Calculated properties

Fe4Si3Ge5 (C2) by WC (remark: doubtful: it includes the strain energy of another functional's geometry) -> formation energy -0.13 eV per atom
AuCaSr₂ (Pnma) by r²SCAN -> formation energy -0.47 eV per atom